DFT results

- BiAlSe₃ (space group R3m): rVV10 hole conductivity effective mass (directional harmonic mean) 0.338 m_e, GH 9.99 GPa, Young's modulus (Voigt–Reuss–Hill average) 27.52 GPa, elastic constant C11 66.93 GPa, elastic constant C12 48.51 GPa
- ScNbO4 (space group C2/c): HSE06 (remark: doubtful) hole conductivity effective mass (directional harmonic mean) 2.406 m_e
- Tl₂CdZnF₆ (space group P4/mmm): LDA (remark: doubtful) hole conductivity effective mass (directional harmonic mean) 0.831 m_e
- MgCd₃Te₃Se (space group R3m): HLE17 hole conductivity effective mass (directional harmonic mean) 0.363 m_e
- Bi₂S₂Se (space group Pnnm): r2SCAN hole conductivity effective mass (directional harmonic mean) 0.255 m_e
- SrH₂CdO₂Cl₂ (space group P3m1): mBEEF (remark: doubtful) hole conductivity effective mass (directional harmonic mean) 3.375 m_e
- RbNa₂CuS₂ (space group I4/mmm): PBEsol (remark: doubtful) hole conductivity effective mass (directional harmonic mean) 1.540 m_e
- YScIn₂N₄ (space group I4/mmm): rSCAN hole conductivity effective mass (directional harmonic mean) 0.591 m_e
- Ag2Al2SSe3 (space group C2): PBEsol hole conductivity effective mass (directional harmonic mean) 0.418 m_e, GH 17.44 GPa, Young's modulus (Voigt–Reuss–Hill average) 46.69 GPa, maximum phonon frequency at Γ (simulation cell) 410.7 cm-1, ν_VRH 0.338, polycrystalline longitudinal sound velocity 3.837 km s⁻¹
- Al3GaSe2S2 (space group Pm): SCAN+rVV10 hole conductivity effective mass (directional harmonic mean) 0.512 m_e
- Sb₃ScSe₂S₂Te₂ (space group Cm): LDA (remark: doubtful) hole conductivity effective mass (directional harmonic mean) 1.038 m_e
- Ba₃SrTe₂Br₄ (space group Pm): GLLB-SC hole conductivity effective mass (directional harmonic mean) 1.026 m_e
- Cs2TeO4 (space group I4/mmm): TASK hole conductivity effective mass (directional harmonic mean) 1.792 m_e
- Na₂LaBiSeS₃ (space group Pm): PBEsol hole conductivity effective mass (directional harmonic mean) 0.520 m_e, GH 23.58 GPa, Young's modulus (Voigt–Reuss–Hill average) 59.24 GPa, maximum phonon frequency at Γ (simulation cell) 243.0 cm-1, ΔH_mix relative to Na₂LaBiS₄ (P2/m) and Na₂LaBiSe₄ (P2/m) 9.737 meV/atom, ν_VRH 0.256
- ScIn₂Ga₂N₅ (space group Imm2): LDA hole conductivity effective mass (directional harmonic mean) 0.634 m_e
- YSeF (space group P6₃mc): rMGGAC hole conductivity effective mass (directional harmonic mean) 1.790 m_e
- SrCaO₄ (space group C2): WC hole conductivity effective mass (directional harmonic mean) 1.484 m_e
- BaB2SiS6 (space group P1): r2SCAN (remark: doubtful) hole conductivity effective mass (directional harmonic mean) 2.595 m_e
- In3PAs2 (space group Pmm2): r2SCAN hole conductivity effective mass (directional harmonic mean) 0.076 m_e
- defect chalcopyrite MgGa₂Se₄: WC hole conductivity effective mass (directional harmonic mean) 0.422 m_e
- MgPbS₂ (space group C2/m): PBEsol hole conductivity effective mass (directional harmonic mean) 0.622 m_e, GH 35.20 GPa, Young's modulus (Voigt–Reuss–Hill average) 89.45 GPa, ν_VRH 0.271, polycrystalline longitudinal sound velocity 4.440 km s⁻¹
- LaTeF (space group P6₃/mmc): AM05 hole conductivity effective mass (directional harmonic mean) 0.390 m_e, GH 38.20 GPa, Young's modulus (Voigt–Reuss–Hill average) 96.99 GPa, elastic constant C11 126.3 GPa, elastic constant C12 60.54 GPa
- AgTlTe (space group Cmcm): r2SCAN hole conductivity effective mass (directional harmonic mean) 0.396 m_e, energy relative to the Pnma phase 11.64 meV/atom
- RaSrSeTe (space group R3m): SCAN+rVV10 hole conductivity effective mass (directional harmonic mean) 0.481 m_e
- Na2HfO3 (space group C2/c): PBEsol+U (remark: doubtful) hole conductivity effective mass (directional harmonic mean) 2.829 m_e
- HfTiN₂Br₂ (space group P2/m): MGGAC hole conductivity effective mass (directional harmonic mean) 1.124 m_e
- Ge₆SiO₈ (space group F4̄3m): PBEsol (remark: doubtful) hole conductivity effective mass (directional harmonic mean) 3.986 m_e
- RbLiWO₄ (space group I4̄): PBEsol (remark: doubtful) hole conductivity effective mass (directional harmonic mean) 4.460 m_e
- KGaO₂ (space group P6₃/mmc): r2SCAN (remark: doubtful) hole conductivity effective mass (directional harmonic mean) 1.543 m_e
- ZnPSe₃ (space group R3̄): rVV10 hole conductivity effective mass (directional harmonic mean) 0.680 m_e, GH 15.19 GPa, Young's modulus (Voigt–Reuss–Hill average) 39.37 GPa, elastic constant C11 88.60 GPa, elastic constant C12 36.64 GPa, elastic constant C13 11.21 GPa
- Nb₂Co₂GaSb (space group I4̄2d): r2SCAN hole conductivity effective mass (directional harmonic mean) 0.570 m_e
- Ba₂ZrS₂Se₂ (space group I4/mmm): LDA (remark: doubtful) hole conductivity effective mass (directional harmonic mean) 0.793 m_e